DFT results

AgZnTe2 [I-42d, #122], (110) slab, 6.6 Å thick film; r2SCAN; average distance from each atom to its closest neighbor: 2.621 angstrom; slab thickness between the outermost nuclei: 5.198 angstrom; separation of the closest pair of atoms: 2.581 angstrom
MnFeGa2 [P4/mmm, #123], neutral gallium-on-manganese antisite, 32-site supercell; r2SCAN; mean radial displacement of the defect's first coordination shell (positive outward): 0.008 angstrom; maximum atomic displacement in the host lattice: 0.095 angstrom
WMoS2Se2 [P2/m, #10]; HSE06+D3; volume per atom: 19.0 Å³/atom
Pd3AuBi2Sb6 [R-3], neutral Au-on-Bi antisite, 48-atom cell; HSE06; near-Fermi-level density of states (DOS, window half-width ≈ 0.4 eV): 0.349 states/eV per atom
HgTe [F-43m, #216], bismuth substituting for mercury, site fraction 1/16; r2SCAN; lattice constant a: 6.629 angstrom; mean dopant-site bond length (CN = 4): 3.045 angstrom; relative change in volume per atom: 2.293 %
RaSrCdSb2 [Cmc21], (110) surface, 9.4 Å film; LAK; ionisation energy: 3.14 eV
Zr6C5O [C2/m, #12], boron substituting for carbon (site 1 of 3), site fraction 1/20; r2SCAN+SOC (remark: doubtful: it includes the strain energy of another functional's geometry); energy of substitution: 1.13 eV
B6N3P2As [P3m1, #156]; r2SCAN; lattice constant a: 2.948 angstrom; length of lattice vector c: 14.49 angstrom
CdHg3Sn2Si2P8 [C2]; PBEsol; volume per atom: 23.1 Å³/atom
TaNb2Mo3 [Pmma]; SevenNet-0 (machine-learned potential) (remark: without LO-TO splitting); maximum zone-center phonon frequency (no LO-TO splitting): 183 1/cm
2H-WS2, erbium substituting for tungsten, site fraction 1/8; rVV10; lattice constant a: 3.287 angstrom; length of lattice vector c: 12.36 angstrom; mean dopant-site bond length (CN = 6): 2.593 angstrom; relative change in volume per atom: 3.658 %
RuSn3Pb5 [Amm2, #38]; HSE06; near-Fermi-level density of states (DOS, window half-width ≈ 0.4 eV): 0.475 states/eV per atom
Ba5LaO6 [C2/m], neutral Ba vacancy (site 3 of 3), 36-atom cell; PBEsol; near-Fermi-level density of states (DOS, window half-width ≈ 0.4 eV): 0.114 states/eV per atom
SnLa2PbO6 [R3]; WC (remark: doubtful: it includes the strain energy of another functional's geometry); ΔEf: -2.45 eV per atom
RbMnVCl6 [P312, #149], (11-20) slab, 12.6 Å thick film; r2SCAN+rVV10 (remark: doubtful: it includes the strain energy of another functional's geometry); γ_surf: 0.20 J/m2
Cs2Cd2SnTe4 [C2/m, #12], (010) slab, 7.0 Å thick film; MS-PBEl (remark: doubtful: it includes the strain energy of another functional's geometry); γ_surf: 0.25 J/m2
GeCr2VSe6 [R3], Al substituting for Ge, 1 in 4; HSE06; near-Fermi-level density of states (DOS, window half-width ≈ 0.4 eV): 0.109 states/eV per atom; spin polarisation of the electronic states near the Fermi level: -46.59 %; net magnetic moment of the simulation cell (spin only): 31 μB; max. atomic spin moment ms: 3.162 μB
K3NiO2 [P42/mnm], (100) surface, 6.0 Å film; r2SCAN; ionisation energy: 1.77 eV
Zn2SiO4 [P-3m1, #164]; PBEsol; polycrystalline shear modulus in the Voigt-Reuss-Hill approximation: 35.23 GPa; aggregate Young's modulus Y (VRH): 97.45 GPa; second-order elastic constant C11: 159.5 GPa; second-order elastic constant C12: 124.9 GPa
EuCdSn [P63mc, #186], (10-10) slab, 12.7 Å thick film; HSE06; spin polarisation of the electronic states near the Fermi level: 27.67 %; max. atomic spin moment ms: 7.092 μB
CaAg2TeSe4 [Imma, #74], (110) slab, 8.5 Å thick film; r2SCAN; average distance from each atom to its closest neighbor: 2.690 angstrom; slab thickness between the outermost nuclei: 6.229 angstrom; separation of the closest pair of atoms: 2.556 angstrom
Ba3SiO5 [I4/mcm], S substituting for O (next to 1 Si), 1 in 20; HISS; theoretical maximum bandgap in the neighbourhood of the Fermi energy: 5.623 eV; theoretical energy separation between the highest filled and lowest empty states: 5.623 eV
CaAgZnSi2 [I-4m2], neutral Ag interstitial, 25-atom cell; LDA; near-Fermi-level density of states (DOS, window half-width ≈ 0.4 eV): 0.185 states/eV per atom
Ru4SeCl9Br2 [Cm, #8], dopants on nearby sites; r2SCAN+D3(BJ); closest separation of the Se atom pair: 3.429 angstrom
Y3As2Bi [P-3m1, #164], (10-10) slab, 10.7 Å thick film; r2SCAN; theoretical bandgap: 0.00 eV
Ca2Ir4NiP3 [P-4m2]; r2SCAN+rVV10; near-Fermi-level density of states (DOS, window half-width ≈ 0.4 eV): 0.513 states/eV per atom
Sc3C2Sb [P63/mmc, #194], neutral antimony-on-scandium antisite (3-fold site), 36-site supercell, all Δμ = 0 relative to the elemental phases; r2SCAN+SOC (remark: doubtful: it includes the strain energy of another functional's geometry); defect formation enthalpy ΔHf: 2.33 eV
Cr4Al13Si4 [I-4m2, #119], arsenic substituting for silicon, site fraction 1/8; PBEsol; energy of substitution: 0.23 eV
Cu2CdSnSe2Te2 [Fmm2, #42]; PBEsol; near-Fermi-level density of states (DOS, window half-width ≈ 0.4 eV): 0.151 states/eV per atom
WMo3Se4Te4 [Cm]; HSE06+D3; volume per atom: 22.3 Å³/atom
Tl2HgBr4 [C2/m]; AM05 (remark: doubtful: it relaxed to a cell whose proportions differ from the given one's by over 8%); lowest zone-centre optic mode frequency (negative when imaginary): 29.86 1/cm
D022 VPt3 [I4/mmm], Fe substituting for Pt (site 2 of 2), 1 in 24; HSE06; near-Fermi-level density of states (DOS, window half-width ≈ 0.4 eV): 0.466 states/eV per atom; spin polarisation of the electronic states near the Fermi level: -0.55 %; net magnetic moment of the simulation cell (spin only): 16.86 μB; max. atomic spin moment ms: 3.778 μB